Simulation summary

Calculations on In2AlN3 (space group Cm) with r2SCAN+D3(BJ)-ATM yield a GH of 73.94 GPa, a Hill-averaged Young's modulus of 192.7 GPa, a Hill-averaged Poisson ratio of 0.303, a Vickers hardness HV from an empirical formula of 11.16 GPa, a speed of sound (longitudinal, polycrystalline) of 6.555 km/s and a shear sound speed (polycrystalline) of 3.484 km/s. With DFT (PBEsol), we obtain for BaSrHf₂O₆ (space group Amm2) a GH of 95.75 GPa, a Hill-averaged Young's modulus of 238.6 GPa, a highest Gamma-point phonon wavenumber of the calculated cell of 787.4 1/cm, a Hill-averaged Poisson ratio of 0.246, a speed of sound (longitudinal, polycrystalline) of 5.950 km/s and a shear sound speed (polycrystalline) of 3.454 km/s. With PET-OMat-S (machine-learned potential), we obtain for Fe3Au5 (space group P2/m) a GH of 25.50 GPa, a Hill-averaged Young's modulus of 71.82 GPa and a highest Gamma-point phonon wavenumber of the calculated cell of 192.2 1/cm. With PET-OMAD-S+D3(BJ) (machine-learned potential), we obtain for In₂ScGaAl₄N₈ (space group Cm) a GH of 74.64 GPa, a Hill-averaged Young's modulus of 196.0 GPa, a highest Gamma-point phonon wavenumber of the calculated cell of 736.9 1/cm, a mixing energy relative to InGaAl₂N₄ and InScAl₂N₄ in the Pm structure of 5.380 meV atom⁻¹, a Hill-averaged Poisson ratio of 0.313 and a speed of sound (longitudinal, polycrystalline) of 7.503 km/s. With MACE-MPA-0 (machine-learned potential), we obtain for Se₃S (space group Im3̄m) a GH of 11.53 GPa, a Hill-averaged Young's modulus of 32.80 GPa and a Hill-averaged Poisson ratio of 0.422. Calculations on Hg₃ZnCdSeTe₄ (space group Cm) with PET-OMat-S (machine-learned potential) yield a GH of 15.10 GPa, a Hill-averaged Young's modulus of 39.78 GPa, a highest Gamma-point phonon wavenumber of the calculated cell of 167.4 1/cm, a mixing energy relative to Hg₃Zn₂SeTe₄ and Hg₃Cd₂SeTe₄ in the Cm structure of -2.612 meV atom⁻¹, a Hill-averaged Poisson ratio of 0.317 and a speed of sound (longitudinal, polycrystalline) of 2.901 km/s. Calculations on Co3RuSi8 (space group Pm-3m) with PET-OMat-S (machine-learned potential) yield a GH of 65.36 GPa, a Hill-averaged Young's modulus of 174.2 GPa, an elastic stiffness constant C11 of 233.1 GPa, an elastic stiffness constant C12 of 143.0 GPa, an elastic stiffness constant C44 of 83.90 GPa and a highest Gamma-point phonon wavenumber of the calculated cell of 393.3 1/cm. With MACE-MPA-0 (machine-learned potential), we obtain for Al2B4P5N (space group C222) a GH of 60.03 GPa, a Hill-averaged Young's modulus of 154.2 GPa, a highest Gamma-point phonon wavenumber of the calculated cell of 552.2 1/cm, a mixing energy relative to AlB₂N₃ and AlB₂P₃ in the I4̄m2 structure of 202.2 meV atom⁻¹, a Hill-averaged Poisson ratio of 0.285 and a Vickers hardness HV from an empirical formula of 9.064 GPa.